DFT results

r²SCAN+rVV10 predicts that C6H5N3 (#11) has a C 2p PDOS per atom integrated over occupied states of 2.6, a barycentre of the filled part of the C 2p band referenced to the valence band edge Ev of -5.07 eV, a H 1s PDOS per atom integrated over occupied states of 0.6, a barycentre of the filled part of the H 1s band referenced to the valence band edge Ev of -7.17 eV, a N 2p PDOS per atom integrated over occupied states of 3.7 and a barycentre of the filled part of the N 2p band referenced to the valence band edge Ev of -4.52 eV. r2SCAN predicts that YPd2B2C (#139) has a Drude plasma frequency of 4.96 eV, a Fermi velocity vF (rms) of 4.96 ×10⁵ m/s, a figure of merit ρ0λ of 11.1 ×10⁻¹⁶ Ω m², a ħω_p,min of 4.88 eV, a largest principal value of ωp of 5.11 eV and a resistivity scaling figure of merit ρλ for the best axis of 10.8 ×10⁻¹⁶ Ω m². r2SCAN gives spinel Cu2GeO4 (#141) a VB1–VB2 splitting in the spin channel of the VBM of 0.00 eV. r2SCAN gives intermetallic Sc4HfAu5 (#123) a compression modulus of 122 GPa. r²SCAN+U gives MgMn8Si10O30 (#1) a density of states effective mass for electrons of 7.4 m_0, an effective conduction band density of states (300 K) of 5.1e+20 cm⁻³, a ΔE to next CB (same spin) of 2.34 eV, an energy separation to the opposite-spin conduction band minimum of 0.03 eV, an effective mass (holes) of 11 m_0 and a hole DOS effective mass of 4.4 m_0. r2SCAN predicts that NH4LiBeF4 (#33) has a hole effective mass along the a axis of 7.6 m_0. r²SCAN+rVV10 predicts that Tl3Pr2NdTe6 (C2/m) (remark: 4f levels left out) has an energy above the ground-state hull of 0.0 meV/atom, a ρ of 6.90 g/cm3 and a formation energy per atom including spin-orbit coupling of -1.216 eV atom⁻¹. r2SCAN predicts that intermetallic Ti8Rh7Al15 (#44) has a Ti 3d PDOS per atom integrated over occupied states of 2.9, a centre of gravity of the occupied Ti 3d states with respect to the Fermi energy of -1.67 eV, a Rh 4d PDOS per atom integrated over occupied states of 8.4, a centre of gravity of the occupied Rh 4d states with respect to the Fermi energy of -3.29 eV, an Al 3p PDOS per atom integrated over occupied states of 2.2 and a centre of gravity of the occupied Al 3p states with respect to the Fermi energy of -3.40 eV. r²SCAN+rVV10 gives Sr4BiNTe (#63) a compression modulus of 42 GPa. r2SCAN predicts that Ti2CoP (P21/m) has a lightness in the CIE L*a*b* color space of 77, a redness (a*) of 1, a color parameter b* of 0.00 and a C* of 1. r2SCAN predicts that calcium palladium arsenide (CaPd2As) (#62) has a V/N of 18.5 Å³/atom. r²SCAN+rVV10 gives Rb2KSbSe4 (#121) an effective mass of holes in the a–b plane of 2.0 m_0 and a c-axis hole effective mass of 1.5 m_0. r2SCAN gives CoNi2ZnN (P4/mmm) a V/N of 10.4 Å³/atom. r2SCAN predicts that rubidium lanthanum palladium oxide (RbLaPdO3) (#12) has a conduction-band effective mass of 0.49 m_0. r2SCAN gives ordered BaGe0.5Si0.5 (#11) a lightness in the CIE L*a*b* color space of 69, a redness (a*) of 2, a color parameter b* of -3 and a C* of 4. r2SCAN predicts that intermetallic Sc3Ir2Zn (#123) has a volume-normalized absorption cross section of a small nanosphere in water (400–700 nm) of 21 μm²/μm³ and a volume-normalized absorption cross section of a small nanosphere in water (700–1350 nm) of 4.6 μm²/μm³.